Computed values

With LAK on r²SCAN geometries, we obtain for a Zn atom (bonded to 4 O; to 3 O without the defect; 3.71 Å from the defect) at interstitial H (charge -1; as H on metal; nearest metals Zn at 1.7 Å, Zn at 1.7 Å, Zn at 1.7 Å, Zn at 3.3 Å and Zn at 3.4 Å) in a-In-Zn-O (cation ratio In:Zn = 1:5) (remark: such values missed their lab check; a learned potential made the glass; usually not the lowest form at this charge) a ⁶⁷Zn quadrupole coupling constant (C_Q) of 26.8 MHz.